Computed values

We ran r2SCAN on orthorhombic cobalt monoboride (CoB) (Pnma, orthorhombic) and found that its surface energy weighted by Wulff facet area fractions is 2.81 J m⁻², its surface area fraction of the dominant form on the equilibrium crystal shape is 31 %, its Wulff shape flatness is 1.1, its elongation of the Wulff polyhedron is 1.14, its degree of sphericity of the equilibrium crystal habit is 0.93 and its 5 nm particle formation energy is -0.116 eV atom⁻¹.

We ran r2SCAN+D4 on monoclinic HgAs2 (C2/m, monoclinic) and found that its surface energy weighted by Wulff facet area fractions is 0.39 J m⁻², its surface area fraction of the dominant form on the equilibrium crystal shape is 51 %, its Wulff shape flatness is 2.03, its elongation of the Wulff polyhedron is 1.26, its degree of sphericity of the equilibrium crystal habit is 0.77 and its 5 nm particle formation energy is 0.099 eV atom⁻¹.

When tetragonal SnLa3Si (I4/mcm, tetragonal) is calculated with r2SCAN+rVV10, the surface energy weighted by Wulff facet area fractions is 1.04 J m⁻², the surface area fraction of the dominant form on the equilibrium crystal shape is 20 %, the Wulff shape flatness is 1, the elongation of the Wulff polyhedron is 1.09, the degree of sphericity of the equilibrium crystal habit is 0.98 and the 5 nm particle formation energy is -0.529 eV atom⁻¹.

We ran r2SCAN+rVV10 on monoclinic ZrSc5N4 (C2/m, monoclinic) and found that its surface energy weighted by Wulff facet area fractions is 1.53 J m⁻², its surface area fraction of the dominant form on the equilibrium crystal shape is 59 %, its Wulff shape flatness is 1.08, its elongation of the Wulff polyhedron is 1.02, its degree of sphericity of the equilibrium crystal habit is 0.83 and its 5 nm particle formation energy is -1.570 eV atom⁻¹.

When CaPd2As (Pnma) is calculated with PBEsol, the surface energy weighted by Wulff facet area fractions is 1.00 J m⁻², the surface area fraction of the dominant form on the equilibrium crystal shape is 24 %, the Wulff shape flatness is 1.08, the elongation of the Wulff polyhedron is 1.15, the degree of sphericity of the equilibrium crystal habit is 0.96 and the 5 nm particle formation energy is -0.688 eV atom⁻¹.

We ran r2SCAN on orthorhombic InNbTe2O8 (Pca2_1, orthorhombic) (remark: with most of the surface rearranged) and found that its surface energy weighted by Wulff facet area fractions is 0.87 J m⁻².

When orthorhombic IrInO4 (Cmmm, orthorhombic) is calculated with r2SCAN, the surface energy weighted by Wulff facet area fractions is 1.17 J m⁻², the surface area fraction of the dominant form on the equilibrium crystal shape is 41 %, the Wulff shape flatness is 1.75, the elongation of the Wulff polyhedron is 1.07, the degree of sphericity of the equilibrium crystal habit is 0.86 and the 5 nm particle formation energy is -1.099 eV atom⁻¹.

We ran PBEsol on MnP-type PtGe (Pnma) and found that its surface energy weighted by Wulff facet area fractions is 1.178 J m⁻², its surface area fraction of the dominant form on the equilibrium crystal shape is 33 %, its Wulff shape flatness is 1.14, its elongation of the Wulff polyhedron is 1, its degree of sphericity of the equilibrium crystal habit is 0.94 and its 5 nm particle formation energy is -0.354 eV atom⁻¹.

When tetragonal AlBeTa4 (I422, tetragonal) is calculated with r2SCAN+rVV10, the surface energy weighted by Wulff facet area fractions is 3.04 J m⁻², the surface area fraction of the dominant form on the equilibrium crystal shape is 39 %, the Wulff shape flatness is 1, the elongation of the Wulff polyhedron is 1, the degree of sphericity of the equilibrium crystal habit is 0.97 and the 5 nm particle formation energy is 0.189 eV atom⁻¹.

We ran r2SCAN on MnCoAl5 (Cmcm) and found that its surface energy weighted by Wulff facet area fractions is 1.562 J m⁻², its surface area fraction of the dominant form on the equilibrium crystal shape is 22 %, its Wulff shape flatness is 1.01, its elongation of the Wulff polyhedron is 1.1, its degree of sphericity of the equilibrium crystal habit is 0.96 and its 5 nm particle formation energy is -0.140 eV atom⁻¹.

We ran r2SCAN on Ti6Al2C (P-3m1) and found that its surface energy weighted by Wulff facet area fractions is 2.00 J m⁻², its surface area fraction of the dominant form on the equilibrium crystal shape is 32 %, its Wulff shape flatness is 1, its elongation of the Wulff polyhedron is 1.06, its degree of sphericity of the equilibrium crystal habit is 0.94 and its 5 nm particle formation energy is -0.230 eV atom⁻¹.

When EuO (Fm-3m) is calculated with r2SCAN, the surface energy weighted by Wulff facet area fractions is 0.68 J m⁻², the Wulff shape flatness is 1, the elongation of the Wulff polyhedron is 1 and the 5 nm particle formation energy is -2.931 eV atom⁻¹.